Computed values

BaSrMgTeO6 (space group F-43m, No. 216) by r²SCAN => slope of the VB edge energy vs. temperature at room temperature in a fixed cell 0.32 meV/K, shift of the valence band top due to zero-point vibrations in a fixed cell 254 meV, electron–phonon renormalisation of the valence band maximum at room temperature with fixed lattice parameters 301 meV
barium copper scandium sulfide BaCuScS3 (space group Cmcm, No. 63) by r²SCAN => slope of the CB edge energy vs. temperature at room temperature in a fixed cell -0.14 meV/K, CBM ZPR (fixed lattice) -56 meV, conduction band edge shift at room temperature (fixed lattice) -80 meV
copper cadmium gallium selenide CuCd2GaSe4 (space group I-42m, No. 121) by r²SCAN => slope of the VB edge energy vs. temperature at room temperature in a fixed cell 0.04 meV/K, shift of the valence band top due to zero-point vibrations in a fixed cell 19 meV, electron–phonon renormalisation of the valence band maximum at room temperature with fixed lattice parameters 26 meV
α′-gallium sesquisulfide (space group Cc, No. 9) by r²SCAN => slope of the VB edge energy vs. temperature at room temperature in a fixed cell 0.49 meV/K, shift of the valence band top due to zero-point vibrations in a fixed cell 97 meV, electron–phonon renormalisation of the valence band maximum at room temperature with fixed lattice parameters 203 meV
wurtzite cadmium telluride (space group P6_3mc, No. 186) by r²SCAN => slope of the CB edge energy vs. temperature at room temperature in a fixed cell -0.16 meV/K, CBM ZPR (fixed lattice) -13 meV, conduction band edge shift at room temperature (fixed lattice) -54 meV
ordered Mg0.25Cd0.75Te (space group I-42m, No. 121) by r²SCAN => slope of the CB edge energy vs. temperature at room temperature in a fixed cell -0.19 meV/K, CBM ZPR (fixed lattice) -19 meV, conduction band edge shift at room temperature (fixed lattice) -69 meV
monoclinic As2Se3 (space group P21/c) by r²SCAN => slope of the CB edge energy vs. temperature at room temperature in a fixed cell -0.48 meV/K, CBM ZPR (fixed lattice) -63 meV, conduction band edge shift at room temperature (fixed lattice) -166 meV
Cu2BeSiS4 (space group I-42m, No. 121) by r²SCAN => slope of the VB edge energy vs. temperature at room temperature in a fixed cell 0.00 meV/K, shift of the valence band top due to zero-point vibrations in a fixed cell 33 meV, electron–phonon renormalisation of the valence band maximum at room temperature with fixed lattice parameters 27 meV